DFT results

Calculations on the potassium phosphide KP6 (Pm-3m) with r²SCAN+D3(BJ) yield a calculated band gap of 0.00 eV.